SnSi5 (I-4m2, No. 119) (+3% [001] uniaxial strain) was studied in GW (G₀W₀@HSE06), where its computed energy gap equals 0.84 eV.
Within HSE12s, CaAuHg3 (I4mm, No. 107) is found to have a computed energy gap of 0.00 eV.
Within r²SCAN+D3(BJ)-ATM, Ca2SiAl (Cmcm, No. 63) is found to have a computed energy gap of 0.00 eV.
Within PBEsol+DMFT, WMoSi2 (P4mm) is found to have a computed energy gap of 0.00 eV.
RbKMg2As2 (P4mm, No. 99) (using the RbKMg2P2 cell parameters) was studied in HSE06, where its computed energy gap equals 2.15 eV.
Within HSE06, Ca2Ge (Fm-3m, No. 225) (ε_biax = -0.75% in the (001) plane) is found to have a computed energy gap of 0.99 eV.
Within B3LYP+SOC, Ge5Si3 (Cm) (+2% biaxial strain in the (010) plane, other dimensions held) is found to have a computed energy gap of 1.12 eV.
Within AM05, Y2HfAs3 (P-3m1, No. 164) is found to have a computed energy gap of 0.00 eV.
ordered Mg0.25Cd0.75Se (P3m1, No. 156) was studied in WC, where its computed energy gap equals 0.98 eV.
Within HISS+SOC, MgZrCuAg (F-43m, No. 216) is found to have a computed energy gap of 0.00 eV.
In2Ge2Ga2Te3Se3 (Amm2, No. 38) was studied in BEEF-vdW, where its computed energy gap equals 0.00 eV.
Within HLE17, Zr2Pt2PbSi (R3m, No. 160) is found to have a computed energy gap of 0.72 eV.
monoclinic Ag2CO3 (12 GPa) was studied in PBEsol, where its computed energy gap equals 0.60 eV. In experiments on Ag2CO3 (monoclinic, P21/m) at ambient pressure, the band gap is 2.5 eV.
ScPdGaAl4 (P4/mmm) was studied in HSEsol+SOC, where its computed energy gap equals 0.00 eV.
Within r2SCAN, AlB2-type ZrB2 (+1% biaxial (10-10) strain at constant perpendicular cell length) is found to have a computed energy gap of 0.00 eV.
Within HSEsol, MnCu5 (Cmmm, No. 65) is found to have a computed energy gap of 0.00 eV.
Within HSE12, Zr2Ru (P-3m1, No. 164) (using the Ta2Ru cell parameters) is found to have a computed energy gap of 0.00 eV.
MgCN2 (R-3m, No. 166) (+2% biaxial (0001) strain at constant perpendicular cell length) was studied in Hartree-Fock, where its computed energy gap equals 12.38 eV.
zinc-blende BeS (F-43m) (+1% biaxial strain in the (110) plane) was studied in r²SCAN+D3(BJ)-ATM, where its computed energy gap equals 3.51 eV. In the lab, unstrained BeS (F-43m) shows a band gap of 5.5 eV.
Within PBEsol, Fe2CoNi (F222) is found to have a computed energy gap of 0.00 eV.
Within HISS, Hf2ZrTiSe8 (C2/m) is found to have a computed energy gap of 1.08 eV.
Within PBEsol0, InGa2Al2Sb5 (I-4m2) is found to have a computed energy gap of 1.66 eV.
CdHg2ZnTe4 (Pm, No. 6) was studied in r2SCAN, where its computed energy gap equals 0.36 eV.
Within PBEsol, CdAl2SeTe3 (P1) (+1.5% uniaxial strain along [010]) is found to have a computed energy gap of 1.63 eV.